Simulation summary

According to r2SCAN meta-GGA, MnNi$_2$Pt$_3$ (space group Cmmm) has a minimum nickel–platinum bond distance d$_{min}$ of 2.62 Å and a minimum manganese–platinum bond distance d$_{min}$ of 2.66 Å.
At the r2SCAN meta-GGA level, ZrTi$_6$Sb$_6$ (space group P6/mmm) shows a minimum titanium–antimony bond distance d$_{min}$ of 2.83 Å and a minimum zirconium–antimony bond distance d$_{min}$ of 2.90 Å.